Simulation summary

## TlCaMoCl₆ in P-31c
r2SCAN+U+rVV10 results
modulus of the Mo atomic spin moment with SO coupling: 2.16 μ_B

## GdCu in Pm-3m
r2SCAN meta-GGA results
abs. cross section per particle volume (small sphere in water, 400–700 nm): 24 μm²/μm³
abs. cross section per particle volume (small sphere in water, 700–1350 nm): 6.3 μm²/μm³